r2SCAN gives a neutral Ba vacancy in Ba2GaBi5 (I4mm) (32-atom cell, from the pure elements) (remark: doubtful: it includes the strain energy of another functional's geometry) a formation energy of 2.53 eV. r2SCAN gives Ta incorporated on the vanadium sublattice (next to 12 Co) in Co7V3 (C2/m, monoclinic) (1 out of 9) a density of states within about 0.4 eV of the Fermi level of 0.879 states/eV per atom. r2SCAN gives the (10-10) surface of Mn2AlO6 (P-31m) (16.3 Å film) a work function of 6.38 eV. r2SCAN gives Au substituting for Ti in Ruddlesden–Popper Sr3Ti2O7 (I4/mmm) (1 in 8) a calculated widest gap near the Fermi level of 0.885 eV and a calculated gap between filled and empty levels of 0.000 eV. Experimentally, undoped Sr3Ti2O7 (layered perovskite, I4/mmm) has a band gap of 3.2 eV. PBEsol gives a (10-10) slab of Hf6Si2P (P-62m, hexagonal) (18.6 Å thick layer) a surface energy of 2.40 J/m². r2SCAN gives a (1 0 0) slab of GaCu2Ni3 (Cmmm, orthorhombic) (7.3 Å thick layer) a density of states within about 0.2 eV of the Fermi level of 0.712 states/eV per atom. LDA gives a (11-20) slab of CuNiSrSi (R3m, rhombohedral) (6.1 Å thick layer) a work function of 2.98 eV. r²SCAN+D3(BJ) predicts that a neutral B interstitial in RhHfAs (Pnma, orthorhombic) (24-site supercell) has a density of states within about 0.4 eV of the Fermi level of 0.341 states/eV per atom. PBEsol predicts that the (100) surface of CoNi2Cu (I4/mmm) (3.5 Å film) has a density of states within about 0.2 eV of the Fermi level of 1.155 states/eV per atom, a spin polarisation near the Fermi level of -67.12 % and a largest spin moment on one atom of 1.800 μB. rVV10 gives a 2D slab of ordered WSe0.5Te1.5 (Cm, monoclinic) (number of layers: 2) (remark: doubtful) an electron affinity of 3.69 eV. r²SCAN+D3(BJ) gives a neutral C interstitial in TaZr3S8 (R-3m, rhombohedral) (24-site supercell) a largest shift of a host atom of 1.057 Å. rVV10 gives a 2D slab of TiBr2 (C2/m, monoclinic) (number of layers: 4) an electron affinity of 4.31 eV. HSE06 predicts that Ru incorporated on the In sublattice in Cu3Au-type InNi3 (25% Ru-doped) has a density of states within about 0.4 eV of the Fermi level of 0.264 states/eV per atom, a spin polarisation near the Fermi level of -8.81 %, a net spin moment of the cell of 10.09 μB and a largest spin moment on one atom of 2.178 μB. r2SCAN predicts that Fr2AsOF5 (I4mm, tetragonal) has a volume of 21.8 Å³ per atom. HISS+SOC gives the (001) surface of GaNbO4 (P2/c) (7.4 Å film) a calculated band gap of 5.05 eV. HSE06 gives a neutral Ga monovacancy (site 1 of 3) in ordered Ga0.5Al0.5As (Pm, monoclinic) (48-site supercell) a calculated widest gap near the Fermi level of 1.649 eV and a calculated gap between filled and empty levels of 0.000 eV. HSE06 predicts that a (1 0 0) slab of SnMgCs2Te4 (I-42m, tetragonal) (13.6 Å thick layer) has a surface energy of 0.15 J/m². LDA predicts that In incorporated on the Mo sublattice (site 1 of 2) in TiP-type MoC (1 out of 16) has a density of states within about 0.4 eV of the Fermi level of 0.435 states/eV per atom. r2SCAN gives the (010) surface of SnSi8C (Cm) (5.6 Å film) a mean distance to the nearest neighbour of 2.168 Å, a distance between the film's outermost nuclei of 4.714 Å and a shortest distance between two atoms of 1.830 Å. HSE06 gives a neutral Cu monovacancy (next to 4 Cu and 6 Sn) in Sn4Cu5Au (P1, triclinic) (30-site supercell, all Δμ = 0 relative to the elemental phases) (remark: doubtful: it includes the strain energy of another functional's geometry) a formation energy of 0.35 eV. vdW-DF2 gives N incorporated on the O sublattice (next to 2 Ir and 1 W) in WIrO5 (Amm2, orthorhombic) (1 out of 20) a density of states within about 0.4 eV of the Fermi level of 0.270 states/eV per atom. MACE-MPA-0 (machine-learned potential) predicts that a neutral O interstitial in Zn3Ir4Si (I4/mmm, tetragonal) (32-site supercell, all Δμ = 0 relative to the elemental phases) has a formation energy of 1.45 eV. r2SCAN predicts that anti-ReO3 Cu3N has a lattice constant a of 3.794 Å, a density of 6.220 g/cm³, a mean distance to the nearest neighbour of 1.897 Å and a mean distance from Cu to its 2 nearest neighbours of 1.897 Å. As measured, Cu3N (Pm-3m) has a = 3.81 Å (D0_9) and a density of 5.84 g/cm³ (298 K). HSE06 gives the (110) surface of BaYIn2 (P4/mmm) (13.8 Å film) a work function of 3.14 eV. SG4 gives ZnTi2Ge3 (Amm2, orthorhombic) a calculated band gap of 0.00 eV. HSE12s predicts that a (10-11) slab of hexagonal FeGe (4.8 Å thick layer) (remark: doubtful: it includes the strain energy of another functional's geometry) has a surface energy of 1.28 J/m². HSE06 predicts that the (100) surface of RbSnCl3 (P21/m) (16.5 Å film) has an electron affinity of 2.28 eV. PBEsol gives Zn15AlS10Te6 (P1, triclinic) (remark: doubtful) a largest spin moment on one atom of 0.016 μB. BEEF-vdW predicts that a neutral Mg-on-Ca antisite in CaMgIn (P31m) (27-atom cell) has a density of states within about 0.4 eV of the Fermi level of 0.558 states/eV per atom. WC gives ordered Sr0.5Ca0.5Se2 (P4/nbm, tetragonal) (remark: doubtful: it includes the strain energy of another functional's geometry) a formation energy of -1.34 eV per atom. PBEsol+D3(BJ) predicts that S incorporated on the Si sublattice in Mg2Si (Fm-3m, cubic) (1 out of 16) has a net spin moment of the cell of 0.001 μB and a largest spin moment on one atom of 0.000 μB. r2SCAN gives a (0 0 1) slab of Al2Pd5 (C2/c, monoclinic) (10.7 Å thick layer) a density of states within about 0.2 eV of the Fermi level of 0.406 states/eV per atom.